According to r2SCAN, Ba8In8O19 (Cm) has a ρ of 6.34 g/cm3, an E_hull (compound itself excluded from the hull) of 15 meV per atom and an atomization energy per atom of 4.84 eV atom⁻¹.